Computed values

DFT-r2SCAN predicts that Bi2Ge2O7 [C2/m] (under an applied pressure of 12 GPa) (remark: without LO-TO splitting) has a highest phonon wavenumber at q = 0 (without LO–TO splitting) of 892 1/cm.